Computed values

ordered BaS0.25Se0.75 (#166), neutral V_{Se} (site 2 of 2), calculated in a cell of 32 atoms
functional: PBEsol
remark: doubtful: the moment doesn't fit the electron count, so bands are partly filled on this k-mesh
calculated widest gap in the density of states around EF: 1.352 eV
calculated HOMO-LUMO energy gap ΔEHL: 0.000 eV

AlB2-type MgB2 (#191), (10-11) facet, slab thickness = 12.7 Å
functional: PBEsol
specific surface energy: 1.99 J m⁻²

SnAlGa5 (#123), Pb_{Sn}, 1-in-4 replacement
functional: LDA
remark: doubtful: it includes the strain energy of another functional's geometry
ΔE_sub: 0.08 eV

ordered Sc3AsSe0.5S0.5 (#6)
functional: PET-MAD-S 1.6 (machine-learned potential)
cell volume per atom: 21.1 Å^3/atom